Computed values

HSE06@PBE run on ordered LiAlSi0.5Ge1.5O6 in P1, no. 1, uniaxially strained by -1.6% along [100] finished: calculated Eg (direct) = 5.640 eV